Calculated properties

r²SCAN+rVV10 run on organosilicate glass (SiCOH) with one methyl group to three Si (modelled as Si30C10O55H30), one H2 molecule, at one cell's bottleneck, centred 2.11 Å from the nearest atom of the undisturbed glass, closest contact H to H 2.25 Å (remark: not checked against measurements; the glass is a bond-switching model; the top is approximate, as no saddle converged) finished: energy barrier for permeation from the gas phase to the highest saddle point on the most favourable path through the glass = 0.15 eV, E_a for diffusion (highest transition state on the easiest route through the glass vs. the most stable site) = 0.26 eV, zero-point contribution to the permeation barrier = 0.08 eV
HSE06 (partly with r²SCAN force constants) + T-matrix and Boltzmann transport run on 4H-SiC, Pt_C, 4H polytype, quasi-cubic (k) C site, neutral, averaged over directions (remark: the same calculation in r2SCAN missed its lab check; from a small supercell, whose images affect the defect strongly) finished: number density of defects degrading the 300 K lattice thermal conductivity by 10% = 1e+18 cm⁻³, number density of defects degrading the 300 K lattice thermal conductivity by 50% = 2.1e+19 cm⁻³
LAK on r²SCAN geometries run on amorphous In-Ga oxide (In:Ga = 1:1), O atom (bonded to 3 In and 1 Ga; 2.71 Å from the defect) at interstitial H (charge -1; as H on metal; nearest metals In at 1.9 Å, In at 2.3 Å, In at 2.7 Å, In at 3.2 Å and Ga at 3.4 Å) (remark: such values missed their lab check; a learned potential made the glass; usually not the lowest form at this charge) finished: C_Q (e²qQ/h) of ¹⁷O = -2.10 MHz
DD-PBE0 on r²SCAN geometries run on Cu atom inserted into amorphous SiO2, charge -1, Fermi level at mid-gap, mean over cells' lowest sites (remark: not checked against measurements; a learned potential made the glass) finished: dissolution energy with respect to a free Cu atom = 2.19 eV
RPBE on rescaled PBEsol geometries run on WSi2, (1 1 -1) surface, C11b structure, unreconstructed, vicinal to (110), second lowest-energy edge termination in PBEsol at midway chemical potentials, whose least coordinated atom is Si with 5 neighbours, stoichiometric (remark: not checked against measurements) finished: E_surf = 2.20 J/m²
r2SCAN meta-GGA run on Ir (Fm-3m), in shear on (111) along [1-10], other stresses relaxed (remark: past the first instability in r2SCAN) finished: shortest interatomic distance d(Ir–Ir) at the highest stress for pairs that were neighbours before straining = 2.63 angstrom, longest Ir–Ir bond length at peak stress (bonds as defined in the unstrained crystal) = 2.92 angstrom
LAK ΔSCF on r²SCAN geometries run on amorphous In-Ga-Zn oxide (In:Ga:Zn = 3:1:2), nearest metal to an H on metal at an O vacancy holding one H (charge +1) (remark: not checked against measurements; a learned potential made the glass; some sites include a lasting rearrangement of the glass) finished: site-to-site variation (1σ) in the Zn 2p core-level shift across the 8 sites where the atom in question is Zn = 0.19 eV
LAK on r²SCAN geometries run on amorphous In-Ga-Zn-O (In:Ga:Zn = 4:2:3), In atom (neighbours O at 2.04, 2.05, 2.07 and 2.08 Å; nearest metal Ga at 3.27 Å; 4.55 Å from the defect) at an O vacancy (charge +1; the missing O was bonded to 1 In, 1 Ga and 2 Zn; nearest metals Ga at 1.7 Å, Zn at 2.1 Å, Zn at 2.2 Å, In at 2.4 Å and Zn at 3.5 Å) (remark: not checked against measurements; a learned potential made the glass; the isotropic part lacks core polarization; this form is never the stable one in HSE06) finished: a_iso(¹¹⁵In) = 86.0 MHz, smallest-magnitude eigenvalue of the In-115 hyperfine matrix = 83.0 MHz, principal value of A(¹¹⁵In) with the second-largest magnitude = 83.0 MHz, strongest principal hyperfine coupling to the indium-115 nucleus = 92.0 MHz
PBE0-D3(BJ)//ωB97X-D3(BJ) run on the gas-phase dissociative electron attachment e⁻ + PhCN → C7H4N (SMILES N#Cc1[c]cccc1) + H⁻, parent molecule: benzonitrile (remark: not checked against measurements) finished: reaction threshold energy from thermochemistry at 0 K = 4.13 eV
r²SCAN ΔSCF on r²SCAN+rVV10 geometries run on bare Cu(111), O atom (bonded to H and C, and to Cu of the surface) of intact adsorbed ethylene glycol, coverage 1.14 per nm² finished: O 1s core-electron binding energy (CEBE) from E_F on a scale anchored to one measured line = 532.87 eV
DFT (PBEsol) run on asymmetric coincidence boundary in fcc Rh (Σ27, 35.4°, (1 -4 1)∥(-11 -4 5)) with an O interstitial, site ranked 75 of 146 from the most stable by a learned potential, 1.09 solute atoms per nm² (remark: not checked against measurements) finished: solute segregation energy with respect to the most stable solute site in bulk Rh (negative for attraction) = -0.86 eV
ωB97M-V//ωB97X-D3(BJ) run on gaseous Fe(NO), name: nitrosyliron (remark: a ground state's spin is unsure; spin-contaminated) finished: contribution of iron 4s atomic orbitals to the molecular orbital that loses an electron on vertical ionization = 76 %, contribution of nitrogen 2s atomic orbitals to the molecular orbital that loses an electron on vertical ionization = 6 %, contribution from outside the free atoms' occupied shells to the orbital emptied by vertical ionisation = 15 %, root-mean-square orbital radius r_rms of the electron removed by vertical ionization = 1.6 angstrom
r2SCAN meta-GGA run on amorphous In-Ga-Zn-O (In:Ga:Zn = 1:1:2), In atom (bonded to 5 O; 3.43 Å from the defect) at interstitial H (charge +1; as a hydroxyl; nearest metals Zn at 2.4 Å, Zn at 2.6 Å, Zn at 2.9 Å, In at 2.9 Å and In at 3.4 Å) (remark: such values missed their lab check, which had only other elements; a learned potential made the glass) finished: nuclear quadrupole interaction constant C_Q(¹¹⁵In) = 268 MHz, η (EFG) = 0.29
r2SCAN meta-GGA run on amorphous In-Ga-Zn-O (In:Ga:Zn = 4:1:1), In atom (bonded to 6 O; 3.54 Å from the defect) at interstitial H (charge +1; as a hydroxyl; nearest metals Zn at 2.4 Å, In at 2.5 Å, In at 2.6 Å, In at 2.7 Å and In at 2.7 Å) (remark: such values missed their lab check, which had only other elements; a learned potential made the glass; the sign means little, as η is near 1) finished: nuclear quadrupole interaction constant C_Q(¹¹⁵In) = -78 MHz, η (EFG) = 0.99
HSE06 on r²SCAN geometries run on amorphous In-Ga-Zn-O (In:Ga:Zn = 1:2:1), Zn atom (bonded to 4 O; 2.54 Å from the defect) at interstitial H (charge -1; as a hydroxyl; nearest metals Zn at 2.5 Å, Zn at 2.5 Å, Zn at 2.5 Å, Ga at 3.2 Å and Ga at 3.2 Å) (remark: such values missed their lab check; a learned potential made the glass; metals trap two of the electrons, and in HSE06 such forms are almost never as stable as charge +1; includes a lasting rearrangement of the glass) finished: ⁶⁷Zn quadrupole coupling constant (C_Q) = -34.7 MHz
r2SCAN meta-GGA run on glassy InGaZnO4, Zn atom (bonded to 4 O; 2.64 Å from the defect) at interstitial H (charge -1; as a hydroxyl; nearest metals Zn at 2.6 Å, Zn at 2.7 Å, In at 2.7 Å, In at 2.9 Å and Zn at 3.4 Å) (remark: such values missed their lab check; a learned potential made the glass; it may ionize in a larger cell; metals trap two of the electrons, and in HSE06 such forms are almost never as stable as charge +1) finished: ⁶⁷Zn quadrupole coupling constant (C_Q) = -19.4 MHz, η (EFG) = 0.84
HSE06 hybrid DFT run on m-HfO2, V_O-Nb_Hf pair, on the O site with 4 Hf neighbours at a mean 2.20 Å, net spin 1 μB at charge 0 and 2 μB at charge -1 finished: acceptor level (0/-) above E_v = 4.62 eV, acceptor level (0/-) below E_c = 1.10 eV
scalar-relativistic r²SCAN run on neutral Ca atom interacting with a neutral Ni atom in vacuum, lowest electronic state found, positive if the Ni end is positive finished: dipole moment at a separation of 0.2 Å = 1.29 D, dipole moment at a separation of 0.25 Å = -3.87 D, dipole moment at a separation of 0.3 Å = -4.08 D, dipole moment at a separation of 0.35 Å = -4.26 D, dipole moment at a separation of 0.4 Å = -0.15 D, dipole moment at a separation of 0.45 Å = -2.18 D
binary-encounter-Bethe (BEB) theory on Hartree-Fock orbitals with an ωB97M-V threshold run on gaseous Ta(CF3)Cl4, name: tetrachloro(trifluoromethyl)tantalum (remark: not checked against measurements; Hartree-Fock's electronic state may differ from DFT's) finished: total ionization cross section at an incident electron energy of 100 eV = 18.4 Å², total ionization cross section at an incident electron energy of 200 eV = 15.3 Å², total ionization cross section at an incident electron energy of 500 eV = 9.35 Å², total ionization cross section at an incident electron energy of 1000 eV = 5.77 Å²
r²SCAN + T-matrix and Boltzmann transport run on zinc-blende AlP (F-43m), Ga on Al's site, neutral (remark: this method missed its lab check) finished: number density of defects degrading the 300 K lattice thermal conductivity by 10% = 1.1e+19 cm⁻³, number density of defects degrading the 300 K lattice thermal conductivity by 50% = 1.6e+20 cm⁻³
a collision-limit estimate on CCSD(T)//PBE0-D3(BJ) run on gas-phase reaction GaMe2F → GaMeF + Me (remark: not checked against measurements) finished: log10(k∞,max/s⁻¹) at 200 °C = -17.0, log10(k∞,max/s⁻¹) at 300 °C = -10.8, log10(k∞,max/s⁻¹) at 400 °C = -6.5
transition-state theory with Eckart tunneling on ωB97M-V//ωB97X-D3(BJ) run on gas-phase oxidative addition Rh(Me-amd)(CO)2 + H2 → RhH2(Me-amd)(CO)2, Me-amd: N,N'-dimethylacetamidinate (remark: this method missed its lab check on rates; may be far slower at low pressure) finished: log₁₀ of the second-order rate constant (cm³ molecule⁻¹ s⁻¹) in the infinite-pressure limit at 100 °C = -22.7, log₁₀ of the second-order rate constant (cm³ molecule⁻¹ s⁻¹) in the infinite-pressure limit at 200 °C = -20.4, log₁₀ of the second-order rate constant (cm³ molecule⁻¹ s⁻¹) in the infinite-pressure limit at 300 °C = -18.9, log₁₀ of the second-order rate constant (cm³ molecule⁻¹ s⁻¹) in the infinite-pressure limit at 400 °C = -17.9
r²SCAN+rVV10 run on amorphous TiO2 surface bearing 4.1 OH groups per nm², reaction O-H* + MoCp2H2 → O-MoH(C5H5)2* + H2 (MoCp2H2 = bis(cyclopentadienyl)dihydridomolybdenum), 1.46 nm² cell (remark: this method missed its lab check on barriers; one patch of a glass that a learned potential made) finished: barrier height measured from the adsorbed state = 1.43 eV, transition-state energy referenced to the reactants at infinite separation = 0.10 eV
r²SCAN-D4//ωB97X-D3(BJ) run on the gas-phase dissociative ionization e⁻ + [LiCl]2 → LiCl⁺ + LiCl + 2 e⁻ (remark: not checked against measurements) finished: reaction threshold energy from thermochemistry at 0 K = 11.79 eV
DFT (PBEsol) run on Al-doped m-HfO2 (P21/c), 6.25 cat% Al, with 1.56% compensating O vacancies, clamped to the polar phase's (001) plane at -1% biaxial strain, in its own lowest orientation, one quasi-random Hf30Al2O63 cell (remark: not checked against measurements) finished: shortest lattice parameter of the pseudocubic cell = 4.948 angstrom, middle pseudocubic lattice parameter = 5.167 angstrom, longest pseudocubic lattice parameter = 5.288 angstrom
PBE0-D3(BJ)//ωB97X-D3(BJ) run on gaseous GaCl3(C2H4), name: trichloro(ethylene)gallium (remark: not checked against measurements; DFT may falsely share the charge between the ion's pieces) finished: adiabatic ionization energy (AIE) with the cation as a loose complex of fragments = 9.76 eV
r2SCAN meta-GGA run on GaN (gallium nitride), N_i-Si_Ga pair, charge 0, Cs symmetry, local vibrational mode: the 10th highest of 11, in a phonon gap (remark: its lab check passed, but had no case like this) finished: harmonic frequency ω = 409 cm^-1, harmonic frequency ω with nitrogen-15 substituted for the defect's nitrogen-14 atom = 407 cm^-1, harmonic frequency with the defect's ²⁸Si replaced by ³⁰Si = 403 cm^-1
r²SCAN with semicore states run on a-In-Zn-O (cation ratio In:Zn = 1:3), O atom (bonded to 2 In and 2 Zn at 2.01 to 2.13 Å), defect-free, quenched sample 3 (remark: such values missed their lab check; a learned potential made the glass) finished: C_Q (e²qQ/h) of ¹⁷O = 2.94 MHz
harmonic transition-state theory on rev-vdW-DF2 run on MoO2(NH)Br2* → MoO2(NH)Br* + Br* on the Mo/N-terminated β-Mo2N(001) surface (remark: this method missed its lab check on barriers) finished: log10(k_f/s⁻¹) at 200 °C = 12.5, log10(k_f/s⁻¹) at 300 °C = 12.6, log10(k_f/s⁻¹) at 400 °C = 12.6
DFT-LDA run on (Zn, Zr)-codoped w-AlN with Zn on 8.33% and Zr on 8.33% of cation sites, (0001) film at 0% biaxial strain, one quasi-random Al40Zn4Zr4N48 cell (remark: the same calculation in r2SCAN+rVV10 missed its lab check) finished: electromechanical coupling factor kt² = 10.1 %
r²SCAN on r²SCAN+rVV10 geometries run on Mo(110) surface with a 1/2 ML (2×1) oxygen overlayer in threefold sites, B atom (in BH2; bonded to 2 H, and to O of the surface) of reacted B2H6 (split into B2H5 (on Mo and O) and H (on Mo)), coverage 0.89 per nm² (remark: other products may be lower) finished: ground-state partial charge on B from Bader analysis = 1.94 e, QTAIM charge of B in the presence of the core hole, including the hole's charge = 0.50 e, Bader electrons gained by the adsorbate upon core-hole creation (overestimates the charge transfer) = 0.76
rev-vdW-DF2 run on elementary step CHCN* + * → CH* + CN* on Ni(111) (remark: this method missed its lab check) finished: transition-state energy relative to the adsorbed reactant = 0.77 eV